DFT results

r2SCAN with HSE06's shift predicts that a-In₆Te₇₆Se₁₈ has a calculated E_Tauc of 0.625 eV.
r2SCAN with HSE06's shift predicts that a-Sb₅₆Te₂₈Se₁₆ (remark: a learned potential made the glass; this method failed a lab check: Tauc gap, between like materials) has a calculated E_Tauc of 0.559 eV.
r2SCAN+U with HSE06's shift gives amorphous Al95La5 oxide (remark: a learned potential made the glass) a calculated E_Tauc of 5.801 eV and a refractive index n at λ = 633 nm of 1.694.
r2SCAN with HSE06's shift predicts that a-Sb₃₃Se₄₅Te₂₂ has a calculated E_Tauc of 1.202 eV and a refractive index n at λ = 1550 nm of 3.419.
r2SCAN with HSE06's shift gives a-Sb₄₈Ge₁₃Ga₈Te₃₁ (remark: a learned potential made the glass; this method failed a lab check: Tauc gap, between like materials) a calculated E_Tauc of 0.394 eV.
r2SCAN with HSE06's shift predicts that a-Ga₁₃In₈Se₇₉ has a calculated E_Tauc of 1.484 eV.
r2SCAN+U with HSE06's shift gives amorphous Si69Al25La6 oxynitride with 55% N (remark: a learned potential made the glass) a calculated E_Tauc of 4.999 eV and a refractive index n at λ = 633 nm of 1.864.
r2SCAN with HSE06's shift predicts that a-As₃₅Te₆₅ has a calculated E_Tauc of 0.860 eV and a refractive index n at λ = 1550 nm of 3.997.
r2SCAN with HSE06's shift gives amorphous Ge44Sb25Te18Se13 (remark: a learned potential made the glass; this method failed a lab check: Tauc gap, between like materials) a calculated E_Tauc of 0.363 eV.
r2SCAN with HSE06's shift gives a-Sb₂₆Te₅₈Se₁₆ (remark: a learned potential made the glass; this method failed a lab check: Tauc gap, between like materials) a calculated E_Tauc of 0.729 eV.
r2SCAN with HSE06's shift gives a-As₁₀Se₆₂Te₂₈ a calculated E_Tauc of 1.150 eV and a refractive index n at λ = 1550 nm of 3.058.
r2SCAN with HSE06's shift predicts that a-Sb₃₉Ge₁₉Te₂₄Se₁₈ (remark: a learned potential made the glass; this method failed a lab check: Tauc gap, between like materials) has a calculated E_Tauc of 0.422 eV.